crystal  symmetry  functional  result
Rb2NaFeOF5  I4mm  r2SCAN+U  volume 14.8 Å³/atom
Ni2(O3)(SO4)  Pmn21  r2SCAN+U  ⟨q_Bader⟩(Ni) 1.40 e; ⟨q_Bader⟩(S) 4.08 e; ⟨q_Bader⟩(O) -0.98 e
HfO(SO4)  C2/c  HSE  computed smallest direct band-gap energy Eg,dir 6.35 eV; computed electronic band gap Eg with SOC included 6.32 eV; computed Eg^dir (with SOC) 6.33 eV
Zn4Ga4Sn  C2/m  r²SCAN  principal component of the electric field gradient at the gallium site -5.72 ×10²¹ V/m²; ηQ(Ga) 0.31; magnitude of e²qQ/h at the Ga site 23.7 MHz; highest NQR transition frequency for Ga 12.0 MHz; principal component of the electric field gradient at the tin site -13.3 ×10²¹ V/m²; ηQ(Sn) 0.26
skutterudite-type NiSb3  -  r²SCAN  Re(ε) at 633 nm -2.2; imaginary part of the dielectric constant at a wavelength of 633 nm 26
Pd3In  Pmmn  r²SCAN  Re(ε) at 633 nm -8.2; imaginary part of the dielectric constant at a wavelength of 633 nm 17
Ti3V4Mo2  C2/m  r²SCAN  elastic modulus c46 -11.5 GPa
Rh4Ir2Pd  R-3m  r²SCAN  Re(ε) at 633 nm -35; imaginary part of the dielectric constant at a wavelength of 633 nm 33
Pd5Bi  Cmme  r²SCAN  formation energy from the elements -0.18 eV per atom
Ni3Sn2As2  R-3m  r²SCAN  3d-projected electron count per Ni site in the occupied bands 8.9; Ni 3d-band center vs. EF (occupied states) -2.23 eV; 5s-projected electron count per Sn site in the occupied bands 1.6; Sn 5s-band center vs. EF (occupied states) -7.44 eV; 5p-projected electron count per Sn site in the occupied bands 2.5; Sn 5p-band center vs. EF (occupied states) -3.96 eV
LaCrF7  P21/c  r2SCAN+U  E_VBM − E_VBM(opposite spin) 1.31 eV; spin splitting between the conduction band edges 1.48 eV
Ni4AuGa  C2/m  r²SCAN  average volume of nickel atoms by Bader partitioning 11.1 Å3; average volume of gold atoms by Bader partitioning 17.2 Å3; average volume of gallium atoms by Bader partitioning 11.1 Å3